r²SCAN on HSE06 geometries run on ordered Hf₀.₅Zr₀.₅O₂ (Pc), complex formed by lanthanum substituting for hafnium and tungsten substituting for hafnium, polar orthorhombic phase, Hf and Zr in alternate (001) planes, charge -2, spin 3/2, about C1 symmetry, nucleus: Zr with 7 O at 2.08 to 2.22 Å, 3.43 Å from the atom with the most spin (remark: not checked against measurements; the sign means little, as η is near 1) finished: CQ(⁹¹Zr) = -19.5 MHz
r²SCAN on HSE06 geometries run on monoclinic ZrO₂, complex formed by carbon substituting for oxygen and magnesium substituting for zirconium, charge +1, spin 1/2, on the O site with 3 Zr at a mean 2.09 Å, about C1 symmetry, nucleus: Zr with 7 O at 2.05 to 2.30 Å, 3.0 Å from the atom with the most spin (remark: this charge is never the stable one) finished: CQ(⁹¹Zr) = -21.4 MHz, local spin population from Voronoi analysis = 0.025 electrons